Calculated properties

Formula  Functional  Distance to the nearest Rh atom (at the easiest hop's saddle) [Å]  Height above the clean surface's outermost atom (at the easiest hop's saddle) [Å]  Bader charge (at the easiest hop's saddle) [e]  Magnitude of its Hirshfeld spin moment (at the easiest hop's saddle) [μB]
one Ag atom adsorbed on the Rh(111) slab with an applied equibiaxial tensile strain of 1.5%  DFT-PBEsol  2.61  2.18  0.12  0.00